Calculated properties

F1 Na5 Nd4 O16 Si4 (space group #82), Er-for-Na substitution, 8g site at (0.09, 0.39, 0.48); r2SCAN with HSE06 band edges; number of unpaired spins in the +2 charge state (4f electrons not counted) 0.00; number of unpaired spins in the +1 charge state (4f electrons not counted) 1; number of unpaired spins in the 0 charge state (4f electrons not counted) 0.00
N2 O6 Pd1 (space group #14), Gd-for-Pd substitution; r2SCAN+rVV10 with HSE06 band edges; number of unpaired spins in the +1 charge state (4f electrons not counted) 0.00; number of unpaired spins in the 0 charge state (4f electrons not counted) 1; number of unpaired spins in the -1 charge state (4f electrons not counted) 0.00
PrInO3 (space group Pnma), Pr vacancy; r2SCAN with HSE06 band edges (remark: further charges may be stable); number of unpaired spins in the +3 charge state (4f electrons not counted) 0.00; number of unpaired spins in the +1 charge state (4f electrons not counted) 0.00; number of unpaired spins in the -2 charge state (4f electrons not counted) 1; number of unpaired spins in the -3 charge state (4f electrons not counted) 0.00
Ga1 In1 S3 (space group #36), Tb-for-In substitution; r2SCAN+rVV10 with HSE06 band edges; number of unpaired spins in the +1 charge state (4f electrons not counted) 1; number of unpaired spins in the 0 charge state (4f electrons not counted) 0.00
Cl6 Dy1 Na3 (space group #14), antisite Dy on the Na sublattice, 4e site (0.21, 0.09, 0.74); r2SCAN+rVV10 with HSE06 band edges; number of unpaired spins in the +2 charge state (4f electrons not counted) 0.00; number of unpaired spins in the +1 charge state (4f electrons not counted) 1; number of unpaired spins in the 0 charge state (4f electrons not counted) 2; number of unpaired spins in the -1 charge state (4f electrons not counted) 1
2H-MoS2 (space group #194), Nd-for-Mo substitution; r2SCAN+rVV10 with HSE06 band edges (remark: further charges may be stable); number of unpaired spins in the 0 charge state (4f electrons not counted) 1; number of unpaired spins in the -1 charge state (4f electrons not counted) 0.00
Ho3 Pr1 S6 (space group #11), Ho vacancy defect, 2e site (0.44, 0.25, 0.33); r2SCAN with HSE06 band edges (remark: further charges may be stable); number of unpaired spins in the +2 charge state (4f electrons not counted) 1; number of unpaired spins in the +1 charge state (4f electrons not counted) 0.00; number of unpaired spins in the -1 charge state (4f electrons not counted) 0.00; number of unpaired spins in the -3 charge state (4f electrons not counted) 0.00
Al7 In1 N8 (space group #8), Dy-for-In substitution; r2SCAN with HSE06 band edges; number of unpaired spins in the +1 charge state (4f electrons not counted) 1; number of unpaired spins in the 0 charge state (4f electrons not counted) 0.00
La2 O2 Se1 (space group #164), Tm-for-La substitution; r2SCAN with HSE06 band edges; number of unpaired spins in the +1 charge state (4f electrons not counted) 1; number of unpaired spins in the 0 charge state (4f electrons not counted) 0.00; number of unpaired spins in the -1 charge state (4f electrons not counted) 1
Hf2 N2 O1 (space group #1), Tb-for-Hf substitution, 1a site at (0.3, 0.04, 0.75); r2SCAN with HSE06 band edges (remark: further charges may be stable); number of unpaired spins in the 0 charge state (4f electrons not counted) 1; number of unpaired spins in the -1 charge state (4f electrons not counted) 0.00
Mg2PN3 (space group Cmc21), Nd on Mg's site; r2SCAN with HSE06 band edges; number of unpaired spins in the +1 charge state (4f electrons not counted) 0.00; number of unpaired spins in the 0 charge state (4f electrons not counted) 1; number of unpaired spins in the -1 charge state (4f electrons not counted) 0.00; number of unpaired spins in the -3 charge state (4f electrons not counted) 0.00
huntite-type HoAl3(BO3)4, Mg-for-Ho substitution; r2SCAN with HSE06 band edges (remark: further charges may be stable); number of unpaired spins in the 0 charge state (4f electrons not counted) 1; number of unpaired spins in the -1 charge state (4f electrons not counted) 0.00
Al1 Nb1 O8 Sr4 (space group #14), Pr-for-Sr substitution, 4e site (0.21, 0.22, 0.55); r2SCAN with HSE06 band edges (remark: further charges may be stable); number of unpaired spins in the +1 charge state (4f electrons not counted) 0.00; number of unpaired spins in the 0 charge state (4f electrons not counted) 1
KNdS2 (space group R-3m), Nd vacancy; r2SCAN+rVV10 with HSE06 band edges (remark: further charges may be stable); number of unpaired spins in the +3 charge state (4f electrons not counted) 0.00; number of unpaired spins in the +1 charge state (4f electrons not counted) 0.00; number of unpaired spins in the -2 charge state (4f electrons not counted) 1; number of unpaired spins in the -3 charge state (4f electrons not counted) 0.00
K5Na3Mo4O16 (space group P1), Nd on Na's site, site 1a at 0.72 0.38 0.59; r2SCAN with HSE06 band edges (remark: further charges may be stable); number of unpaired spins in the +2 charge state (4f electrons not counted) 0.00; number of unpaired spins in the +1 charge state (4f electrons not counted) 1; number of unpaired spins in the 0 charge state (4f electrons not counted) 2
Er1 H2 K3 O10 Si3 (space group #62), antisite Er on the K sublattice, 4c site (0.13, 0.25, 0.08); r2SCAN with HSE06 band edges (remark: further charges may be stable); number of unpaired spins in the +2 charge state (4f electrons not counted) 0.00; number of unpaired spins in the +1 charge state (4f electrons not counted) 1; number of unpaired spins in the 0 charge state (4f electrons not counted) 0.00